DFT-PBEsol predicts that a ZrFe4Si2(100) slab (No. 136) (3.4-Å-thick slab) has a surface energy of 2.80 J/m2.

DFT-r2SCAN predicts that a Ta5Au(100) slab (No. 65) (5.1-Å-thick slab) has a surface energy of 2.77 J/m2.

DFT-PBEsol predicts that a La2Rh2Zn(001) slab (No. 15) (3.8-Å-thick slab) has a surface energy of 1.29 J/m2.

PET-OMat-S (machine-learned potential) gives the (10-10) surface of IrPtTe6 (R-3) (9.4 Å film) a surface energy of 0.45 J/m2.

PET-OMAD-S (machine-learned potential) gives a PdS(11-20) slab (No. 194) (10.8-Å-thick slab) a surface energy of 0.59 J/m2.

vdW-DF3-opt1 predicts that a Ti6C5(110) slab (No. 12) (4.4-Å-thick slab) (remark: doubtful: it includes the strain energy of another functional's geometry) has a surface energy of 3.15 J/m2.

DFT-r2SCAN predicts that a CsLaTe2(11-20) slab (No. 166) (11.7-Å-thick slab) has a surface energy of 0.44 J/m2.

r2SCAN+SOC gives the (100) surface of PtSbAs (P21/c) (12.5 Å film) (remark: doubtful: it includes the strain energy of another functional's geometry) a surface energy of 0.87 J/m2.

DFT (LDA) predicts that a CsLiHgF6(11-20) slab (No. 149) (10.9-Å-thick slab) (remark: doubtful: it includes the strain energy of another functional's geometry) has a surface energy of 0.37 J/m2.

BEEF-vdW predicts that a Mg3SSe2(100) slab (No. 71) (9.5-Å-thick slab) (remark: doubtful: it includes the strain energy of another functional's geometry) has a surface energy of 0.87 J/m2.

DFT (LDA) predicts that a rock salt SnAs(110) slab (12.1-Å-thick slab) (remark: doubtful: it includes the strain energy of another functional's geometry) has a surface energy of 0.73 J/m2.

DFT-HSE06 gives an Y5CN4(11-20) slab (No. 166) (3.4-Å-thick slab) (remark: doubtful: it includes the strain energy of another functional's geometry) a surface energy of 1.69 J/m2.

SevenNet-0 (machine-learned potential) gives an YPdAuAg(100) slab (No. 119) (4.2-Å-thick slab) a surface energy of 0.90 J/m2.

DFT-r2SCAN predicts that a Zn2SiO4(100) slab (No. 121) (11.8-Å-thick slab) has a surface energy of 1.02 J/m2.

r2SCAN+rVV10 predicts that the (001) surface of Ca2SiO4 (C2/c) (5.9 Å film) (remark: doubtful: it includes the strain energy of another functional's geometry) has a surface energy of 0.88 J/m2.

DFT-PBEsol predicts that a ScAgF4(010) slab (No. 14) (12.9-Å-thick slab) has a surface energy of 0.51 J/m2.

DFT-PBEsol predicts that an Yb5Si3(10-11) slab (No. 193) (9.5-Å-thick slab) has a surface energy of 0.98 J/m2.

DFT-r2SCAN predicts that a Ta5NbMo6(001) slab (No. 71) (6.8-Å-thick slab) has a surface energy of 3.01 J/m2.

HSEsol gives a HfZr3Sb2P2(11-20) slab (No. 156) (9.5-Å-thick slab) (remark: doubtful: it includes the strain energy of another functional's geometry) a surface energy of 1.82 J/m2.

vdW-DF2 predicts that the (11-20) surface of Y4RuCu2Zn (R-3m) (12.2 Å film) (remark: doubtful: it includes the strain energy of another functional's geometry) has a surface energy of 0.94 J/m2.

vdW-DF-cx gives a BaCu2Si(100) slab (No. 59) (12.5-Å-thick slab) (remark: doubtful: it includes the strain energy of another functional's geometry) a surface energy of 1.05 J/m2.

DFT-HSE06 gives the (010) surface of Ca2Mg3Au2Ga (Cm) (6.5 Å film) (remark: doubtful: it includes the strain energy of another functional's geometry) a surface energy of 0.87 J/m2.

optB86b-vdW predicts that the (110) surface of La3Pd (Cmcm) (11.0 Å film) (remark: doubtful: it includes the strain energy of another functional's geometry) has a surface energy of 1.13 J/m2.

DFT-r2SCAN predicts that an Ag3AsS4(100) slab (No. 121) (8.4-Å-thick slab) has a surface energy of 0.38 J/m2.